Simulation summary

optB88-vdW//r²SCAN+rVV10 run on amorphous SiO2 surface bearing 4.1 OH groups per nm², reaction O-H* + Hf(NEtMe)4 → O-Hf(NEtMe)3* + HNEtMe (Hf(NEtMe)4 = tetrakis(ethylmethylamido)hafnium) at a full inhibitor layer of trimethoxy(propyl)silane (bound by Si(nPr)(OMe)3 + H* → SiC5H13O2* + CH4O; 2.8 per nm²), less one molecule per cell,, 1.45 nm² cell (remark: not checked against measurements; crowded by its periodic images; from a constrained structure, not a true saddle; one patch of a glass that a learned potential made; the slab has a lower form) finished: Ea from the adsorbed state = 0.17 eV